compound; symmetry; theory; remark; result
Ba2Cu2CoO2S2; I4/mmm; r2SCAN meta-GGA; -; "stiffness matrix element C11 152 GPa; stiffness matrix element C12 69.7 GPa; stiffness matrix element C13 57.8 GPa; stiffness matrix element C33 107 GPa; stiffness matrix element C44 44.3 GPa; stiffness matrix element C66 54.3 GPa"
BaSrRh2Si2; P4mm; r²SCAN+rVV10; -; "stiffness matrix element C11 125 GPa; stiffness matrix element C12 45.4 GPa; stiffness matrix element C13 17.0 GPa; stiffness matrix element C33 30.6 GPa; stiffness matrix element C44 15.1 GPa; stiffness matrix element C66 69.7 GPa"
In2Ga3Bi; C2/m; r2SCAN meta-GGA; elastically unstable; "stiffness matrix element C44 -2.1 GPa; stiffness matrix element C55 2.4 GPa; stiffness matrix element C66 3.0 GPa; stiffness matrix element C15 1.8 GPa; stiffness matrix element C25 1.3 GPa; stiffness matrix element C35 5.7 GPa"
HfZrC; C2/m; r2SCAN meta-GGA; -; stiffness matrix element C46 -25.2 GPa
Tl4ZrS4; P-1; r²SCAN+rVV10; -; "stiffness matrix element C45 -0.5 GPa; stiffness matrix element C46 -1.8 GPa; stiffness matrix element C56 -1.1 GPa"
Ag3Al5; Cm; r2SCAN meta-GGA; -; stiffness matrix element C46 -5.5 GPa
C11H18N2O2; P-1; r²SCAN+rVV10; -; "stiffness matrix element C45 1.6 GPa; stiffness matrix element C46 0.0 GPa; stiffness matrix element C56 -2.1 GPa"
monoclinic lutetium nickelate; -; r²SCAN+U; -; stiffness matrix element C46 0.4 GPa
LaBiO2S; P21/m; r2SCAN meta-GGA; -; "stiffness matrix element C11 101 GPa; stiffness matrix element C12 50.9 GPa; stiffness matrix element C13 47.8 GPa; stiffness matrix element C22 136 GPa; stiffness matrix element C23 53.6 GPa; stiffness matrix element C33 135 GPa"
Rh3Al; I4/mmm; r2SCAN meta-GGA; -; "stiffness matrix element C11 326 GPa; stiffness matrix element C12 206 GPa; stiffness matrix element C13 189 GPa; stiffness matrix element C33 349 GPa; stiffness matrix element C44 146 GPa; stiffness matrix element C66 132 GPa"
Y5Ga6; Cmmm; r2SCAN meta-GGA; -; "stiffness matrix element C11 151 GPa; stiffness matrix element C12 34.3 GPa; stiffness matrix element C13 47.3 GPa; stiffness matrix element C22 158 GPa; stiffness matrix element C23 44.4 GPa; stiffness matrix element C33 112 GPa"
LaCrAl11; C2/m; r2SCAN meta-GGA; -; "stiffness matrix element C44 55.8 GPa; stiffness matrix element C55 47.8 GPa; stiffness matrix element C66 54.8 GPa; stiffness matrix element C15 -0.2 GPa; stiffness matrix element C25 -8.3 GPa; stiffness matrix element C35 5.1 GPa"
Li7Nb8O24; P1; r2SCAN meta-GGA; -; "stiffness matrix element C11 189 GPa; stiffness matrix element C12 52.4 GPa; stiffness matrix element C13 65.9 GPa; stiffness matrix element C22 193 GPa; stiffness matrix element C23 72.5 GPa; stiffness matrix element C33 228 GPa"
SrMg2(AsO4)2; P-1; r2SCAN meta-GGA; -; "stiffness matrix element C24 8.8 GPa; stiffness matrix element C25 4.2 GPa; stiffness matrix element C26 7.3 GPa; stiffness matrix element C34 5.6 GPa; stiffness matrix element C35 4.6 GPa; stiffness matrix element C36 0.7 GPa"
TaV2MoO6; R3; r²SCAN+U; -; "stiffness matrix element C11 261 GPa; stiffness matrix element C12 118 GPa; stiffness matrix element C13 158 GPa; stiffness matrix element C33 282 GPa; stiffness matrix element C44 118 GPa; stiffness matrix element C14 -21.2 GPa"
CaMg9Zn2; I41/amd; r2SCAN meta-GGA; -; "stiffness matrix element C11 80.8 GPa; stiffness matrix element C12 22.5 GPa; stiffness matrix element C13 18.2 GPa; stiffness matrix element C33 85.4 GPa; stiffness matrix element C44 29.2 GPa; stiffness matrix element C66 27.0 GPa"